Computed values

| crystal | symmetry | functional | remark | energy of mixing from In2GaAs3 and In2AlAs3 in the Cm structure [meV/atom] |
|---|---|---|---|---|
| monoclinic In4AlGaAs6 | Cm, No. 8 | LDA | doubtful: it includes the strain energy of another functional's geometry | 0.526 |